## the gas-phase dissociation YH(NMe2)2 → Y(NMe2)2 + H
r2SCAN-D4//ωB97X-D3(BJ) results
remark: not checked against measurements
bond dissociation energy (BDE) at 0 K: 2.95 eV

## the gas-phase dissociation TaCl3(OiPr)2 → TaCl3(OiPr) + OiPr
ωB97M-V//ωB97X-D3(BJ) results
remark: not checked against measurements
bond dissociation energy (BDE) at 0 K: 4.28 eV

## the gas-phase dissociation Pt(CO)2(thf) → Pt(CO)2 + THF, thf: tetrahydrofuran
B2GP-PLYP-D3(BJ)//ωB97X-D3(BJ) results
remark: not checked against measurements
bond dissociation energy (BDE) at 0 K: 0.39 eV

## gas-phase dissociation GeCl2(NEtMe) → GeCl2 + NEtMe
CCSD(T)//ωB97X-D3(BJ) results
remark: not checked against measurements
bond dissociation energy (BDE) at 0 K: 1.29 eV